DFT results

DFT (LDA) predicts that monoclinic Ge3C5 (Cm) (remark: doubtful: the cell and its end members may not have kept one structure) has an energy of mixing from Ge and C in the P63/mmc structure of 742.6 meV/atom.